Computed values

clean monoclinic HfO2(001) surface, C atom (in C4F4; bonded to F and 2 C) of reacted hexafluorobutadiene (split into C4F4 (on Hf and O) and 2 × F (on Hf)), surface coverage 0.95 nm⁻² by r2SCAN ΔSCF on r2SCAN+rVV10 geometries (remark: its lab check passed, but had no case like this; the surface is metastable, as it has a lower form; other products may be lower; less sure, as electrons probably drifted into a level that the hole pulls down) → C 1s binding energy (referenced to the vacuum level of the adsorbate-free surface, calibrated to one measured line) 293.13 eV
SiHCl2 adsorbed on Ni/Si-terminated NiSi(010) (axes b < a < c) by rev-vdW-DF2 (remark: some starts fell apart, so it may be short-lived) → net adsorbate charge (Bader partitioning of the electron density) -0.57 e, work function change upon adsorption at one adsorbate per 1.16 nm² 0.19 eV, highest harmonic wavenumber of the adsorbate 2139 cm^-1
CH3 adsorbed on the mixed aluminum/cobalt-terminated (110) face of CoAl already covered with 6.6 CO species per square nanometer, periodic surface cell of 0.91 square nanometres by rev-vdW-DF2 → net adsorbate charge (Bader partitioning of the electron density) -0.56 e, adsorption-induced work function shift Δφ -0.25 eV, highest harmonic wavenumber of the adsorbate 2891 cm^-1
ordered AlSb₀.₅As₀.₅ (P4̄m2), bismuth replacing aluminum, ordered alloy by DD-RSH-CAM (remark: spin-orbit coupling matters here, and is left out) → E(+/0) - E_VBM 0.64 eV, E_CBM - E(+/0) 0.79 eV
aqueous-phase Si–H scission of SiH(OH)2-H by the OH⁻ ion, plus 3 explicit H2O, etchant conc. 1 M, proceeding associatively by LC-ωPBE-D3(BJ)/SMD//B3LYP-D4 (remark: this method missed its lab check) → G(reactant complex) − G(separated reactants) at 25 °C -1.2 kJ/mol, relative Gibbs energy of TS1 (Si-O formation, 25 °C, separated reactants taken as zero) 47.2 kJ/mol, ΔG(INT1, adduct) at 25 °C relative to separated reactants 7.8 kJ/mol, relative free energy of TS2 at 25 °C (Si-H cleavage, separated reactants taken as zero) 36.6 kJ/mol, G(INT2) − G(separated reactants) at 25 °C (bond broken, new group on the center) 6.2 kJ/mol, Gibbs energy ΔG of transition state 3 (hydrogen transfer step) with respect to infinitely separated reactants at 25 °C 12.0 kJ/mol
F on S's site in free-standing monolayer WS2 (2H) under 2% biaxial compression by r2SCAN+rVV10 (remark: not checked against measurements) → E_form (neutral) relative to the isolated F2 molecule and α-S -0.38 eV
a-InGaZnO4 (cooling rate 3 K/ps), H atom (of a hydroxyl; nearest O at 0.983 and 1.95 Å; its O has Ga at 1.84 Å (which has 4 O), Zn at 2.02 Å (5 O)) at interstitial H (charge +1; as a hydroxyl; nearest metals Ga at 2.4 Å, Zn at 2.5 Å, In at 2.9 Å, Zn at 3.0 Å and Ga at 3.3 Å) by HSE06 on r2SCAN geometries (remark: such values missed their lab check, which had only other elements; a learned potential made the glass) → C_Q(²H) 0.238 MHz, electric-field-gradient (EFG) asymmetry η 0.10
NH3* → NH2* + H* on Ru(0001) precovered with 1.3 cod nm⁻², 1.59 nm² cell, cod: 1,5-cyclooctadiene by optB88-vdW//rev-vdW-DF2 (remark: the same calculation in rev-vdW-DF2 missed its lab check on clean surfaces' barriers) → activation energy (Ea) relative to the adsorbed reactant state 1.31 eV, reverse activation barrier from the separately adsorbed products 1.51 eV
amorphous Zr2Al2O7, reaction Zr-O + HBr → Zr-Br + H-O of one molecule with one Zr-O bond, at one 2.19 Å bond picked as typical, with the attacked Zr bonded to 7 O, and the leaving O to 1 Al and 3 Zr at angles of 101°, 105° and 114° to the bond by PBE0-D3(BJ) on r2SCAN+rVV10 geometries (remark: a learned potential made the glass; the highest of 2 saddles; the attacked bond doesn't fully break) → calculated electronic gap of the cell at k = 0 in the transition state (TS) 5.56 eV
gas-phase reaction LaCp3 → LaCp2 + Cp by a collision-limit estimate on CCSD(T)//PBE0-D3(BJ) (remark: not checked against measurements; a large T1 diagnostic) → upper bound on log10(k∞/s⁻¹) at 200 °C -25.8, upper bound on log10(k∞/s⁻¹) at 300 °C -17.5, upper bound on log10(k∞/s⁻¹) at 400 °C -11.7
intermediate in the aqueous cleavage of the Si-Ge bond of Si(GeH3)2(OH)-GeH3 (a cluster model of SiGe) by water (helped by H3PO4), 3 further explicit waters, etchant at 1 mol/L, direct path with no adduct; at this point: with the bond broken and a new group on the center by B3LYP-D4/C-PCM → length of the Si–Ge bond to the leaving group 4.244 Å
low-cristobalite SiO2(101) (single-silanol coverage: 4.9 nm⁻²), band of the O-H stretch of OH bonded to Hf (the 3rd highest in wavenumber of 3 such; one mode per cell) at the reacting site before the step Hf-O-H* + Ti(OMe)4 → Hf-O-Ti(OMe)3* + MeOH (earlier: HfCl4 binds at O-H and loses Cl as HCl, then H2O replaces the grafted group's Cl with OH, releasing HCl (three times)), slab model with a cell area of 1.6 nm² by rev-vdW-DF2 (remark: such values missed their lab check in r2SCAN+rVV10) → harmonic vibrational frequency 3683 cm^-1
columbium carbide (Fm-3m), Ta_{Nb} by RPBE on r2SCAN geometries (remark: not checked against measurements; the ideal crystal is unstable in this method) → solution energy of Ta relative to bulk Ta and bulk Nb -0.12 eV
Ga vacancy near the HfO2/GaAs(110) interface, GaAs side of interface 2, 7.1 Å in, lower GaAs (110) face against HfO2, 4 As first neighbours by HSE06 hybrid DFT (remark: one site in one model; this method missed its lab check) → vertical trap level above EV of GaAs, charge state -2 → -3 0.96 eV, E_rel (q: -2 → -3, after the vertical transition) 0.30 eV, vertical trap level above EV of GaAs, charge state -3 → -2 0.49 eV, E_rel (q: -3 → -2, after the vertical transition) 0.17 eV, total mass-weighted displacement, -2/-3 3.2 amu^½ Å
amorphous HfO2 on monolayer WSe2, Se atom (bonded to 3 W at 2.50 Å; 3.5 Å from the defect's centre; 1.4 Å into the monolayer WSe2 from the other interface) at a Se vacancy (charge -1; spin moment 1 μB; 1.6 Å into the monolayer WSe2 from the interface) in a stack by r2SCAN ΔSCF on HSE06+D3(BJ) geometries (remark: atoms' shifts narrowly missed their lab check; one small model of the interface; the mean of any spin-split line) → Se 3d core-level shift relative to the same atom in the defect-free structure -0.49 eV
unpassivated germanium (100) in the p(2×2) tilted-dimer structure, C atom (bonded to H, 2 C and Hf; one of 5 alike) of intact adsorbed HfCp(NMe2)3, surface coverage 0.78 nm⁻² by r2SCAN on r2SCAN+rVV10 geometries (remark: partly dissociated, with a bond stretched by over 18%) → ground-state q_Bader(C) -0.17 e, spread of the C 1s initial-state shifts across like atoms (highest minus lowest) 0.10 eV
isolated Ir atom dissolved in sp²-bonded a-BN, total charge +1, EF halfway between the band edges, sample mean over cells with the metal at each cell's lowest-energy site by PBEsol on r2SCAN geometries (remark: not checked against measurements; the glass is a bond-switching model; the guest binds to a flaw of the glass in some cells; the glass settled further in some cells) → solution energy referenced to bulk Ir 2.91 eV, solution energy referenced to the isolated Ir atom -5.46 eV
S interface diffusion at the Cu(111) ∥ TaN(0001) CSL interface (WC-type TaN, Ta termination), coincidence-site match of 4:3 surface cells, θ = 30°, TaN strain -0.6%, -0.6% by RPBE (remark: the same calculation in r2SCAN missed its lab check; an idealized interface) → energy of substitutional S relative to the lowest-energy S configuration there 0.00 eV, relative stability of the S_Cu–V_Cu pair (energy above the most stable S state there) 0.03 eV
W replacing Al at the coincidence interface between Al3Sc(111) and Ru(0001), A = 0.87 nm² per solute, coincidence lattice of 3:13 surface meshes, azimuthal rotation 16.1°, Ru strained by 2.7% and 2.7% by DFT (PBEsol) (remark: not checked against measurements; an idealized interface, with no sites tried inside the Ru) → ΔE_seg for the lowest-energy segregation site, bulk Al3Sc substitutional reference (negative = attractive) -0.16 eV
amorphous GeS2, one HF molecule, at one cell's lowest site, centred 3.19 Å from the nearest atom of the undisturbed glass, closest contact H to S 2.21 Å, at rest by r2SCAN+rVV10 (remark: a learned potential made the glass) → highest harmonic frequency of the guest (host atoms fixed) 3540 cm^-1, 2nd highest harmonic vibrational wavenumber of the guest in the rigid glass 600 cm^-1, 3rd highest harmonic vibrational wavenumber of the guest in the rigid glass 480 cm^-1, harmonic vibrational frequency of the guest's 4th highest mode with the glass atoms frozen 130 cm^-1, harmonic vibrational frequency of the guest's 5th highest mode with the glass atoms frozen 80 cm^-1, harmonic vibrational frequency of the guest's 6th highest mode with the glass atoms frozen 50 cm^-1
amorphous In-Ga-Zn-O (In:Ga:Zn = 5:1:3), In atom (bonded to 5 O at 2.05 to 2.25 Å), pristine, quenched model 5 by HSE06 on r2SCAN geometries (remark: such values missed their lab check, which had only other elements; a learned potential made the glass) → ¹¹⁵In quadrupolar coupling constant C_Q 261 MHz
hydroxylated wurtzite ZnO(10-10) with 3.0 terminal OH, 3.0 bridging OH and 3.0 H2O per nm², reaction O-H* + SiH3(NiPr2) → O-SiH3* + HNiPr2 (first ligand exchange), 1.34 nm² simulation cell by rev-vdW-DF2//r2SCAN+rVV10 (remark: r2SCAN+rVV10 missed its lab check on barriers; a higher saddle may lie on the way; a lower path may exist; the saddle covers only a later part of the step; the saddle covers only part of the step; the saddle may be that of another motion) → barrier of the reverse reaction, largest rise from a local minimum to a saddle point 0.50 eV
amorphous In-Ga-Zn oxide (In:Ga:Zn = 3:2:1), 36 In atoms, defect-free, quenched sample 6 by HSE06 on r2SCAN geometries (remark: such values missed their lab check, which had only other elements; a learned potential made the glass) → site-averaged absolute value of C_Q for ¹¹⁵In (all In sites) 198 MHz, average absolute ¹¹⁵In NQCC (C_Q) across the 19 sites bonded to 5 O atoms 192 MHz, average absolute ¹¹⁵In NQCC (C_Q) across the 16 sites bonded to 6 O atoms 204 MHz
clean p(2×2)-reconstructed Si0.5Ge0.5(100) surface with asymmetric dimers, C atom (in C4H12NSi; bonded to 3 H and N; one of 2 alike) of reacted SiMe2(NMe2)2 (split into C4H12NSi (on Ge and Si) and C2H6N (on Si)), surface coverage 0.82 nm⁻² by HSE06 ΔSCF on r2SCAN+rVV10 geometries (remark: not checked against measurements; one random arrangement of the alloy; other products may be lower) → C 1s binding energy shift relative to C bonded to 3 H and one N in gas-phase SiMe2(NMe2)2 -0.10 eV
SiO2/strained-Si0.75Ge0.25(001) (in-plane lattice constant of Si), O vacancy (charge 0; 2.2 Å into the amorphous SiO2 from the interface; nearest its centre are Si at 1.3 Å, Si at 1.4 Å and O at 2.3 Å) in a stack by PBEsol on HSE06 geometries (remark: atoms' shifts narrowly missed their lab check; one small model of the interface; the alloy is an ordered stand-in) → defect-induced O 1s core-level binding-energy shift without final-state effects, for an individual atom 3.9 Å from the defect centre 0.02 eV, defect-induced O 1s core-level binding-energy shift without final-state effects, for an individual atom 4.0 Å from the defect centre -0.03 eV
polar orthorhombic Hf0.5Zr0.5O2 (space group Pca2_1) with 3.12% of the cations replaced by Al and 1.56% of the anions replaced by H, zero external stress, single Zr16Hf15AlO63H SQS cell, concerted ferroelectric switching by O migration across the cation layers via Pbcm by r2SCAN+rVV10 (remark: not checked against measurements) → polarization switching barrier 147.3 meV per formula unit, energy of the switched state relative to the initial state, with the dopant sites unchanged 18.3 meV per formula unit, ferroelectric polarization Ps along c, half of the total reversal 2P_s 69.9 μC cm⁻²
gaseous MgCl, name: magnesium monochloride by binary-encounter-Bethe (BEB) theory on G0W0 levels//ωB97X-D3(BJ) (remark: not checked against measurements) → σ_ion (total, electron impact, 50 eV) 7.19 Å², σ_ion (total, electron impact, 70 eV) 7.00 Å², σ_ion (total, electron impact, 100 eV) 6.36 Å², σ_ion (total, electron impact, 200 eV) 4.58 Å², σ_ion (total, electron impact, 500 eV) 2.50 Å², σ_ion (total, electron impact, 1000 eV) 1.47 Å²
amorphous In-Ga oxide (In:Ga = 3:1), O atom (bonded to 3 In and 1 Ga; 2.61 Å from the defect) at an O vacancy with one H 3.6 Å away (charge -1; as H on metal; the missing O was bonded to 3 In and 1 Ga; the metals nearest to the vacant site are Ga at 1.3 Å, In at 1.7 Å, In at 2.6 Å, In at 2.6 Å and In at 3.7 Å) by LAK on r2SCAN geometries (remark: such values missed their lab check; a learned potential made the glass; metals trap two of the electrons, and in HSE06 such forms are almost never as stable as charge +1) → C_Q(¹⁷O) 2.53 MHz
O on N's site with added H near the interface of pseudomorphic Al0.25Ga0.75N on GaN(0001), 3.4 Å into the Al0.25Ga0.75N from interface 1, the Ga face, (0001), of GaN against Al0.25Ga0.75N by TASK (remark: one site in one model; one charge is only metastable; its depth differs with its charge; the same calculation in HSE06 missed its lab check) → defect transition level (+2/+1) above EV of GaN 3.13 eV
pentatitanium trisilicide (P6_3/mcm), Ga diffusing by the vacancy mechanism, substitutional on the Ti site, paired with V_Ti by r2SCAN meta-GGA (remark: this method missed its lab check; an upper bound) → diffusion activation energy at constant vacancy concentration 2.26 eV
RuTi (Pm-3m), Cl trapped at a vacancy of Ru, Cl next to 4 Ti and 1 Ru, including the vacancy's formation, Cl taken from Cl2 gas, removed Ru referred to the pure element by RPBE on rescaled r2SCAN geometries (remark: not checked against measurements) → heat of solution without zero-point correction 3.37 eV, zero-point-corrected dissolution energy (zero-point term from r²SCAN) 3.40 eV
interstitial H near the interface of orthorhombic HfO2(100) on amorphous Al2O3, 3.6 Å into the amorphous Al2O3 from interface 1, bonded to 1 O at charge +1, bonded to 2 Al at charge -1, Fermi level at the VBM of orthorhombic HfO2, against H2 molecules by HISS (remark: one site in one model; includes a wider rearrangement of the stack; not checked against measurements) → ΔHf (q = +1) -3.71 eV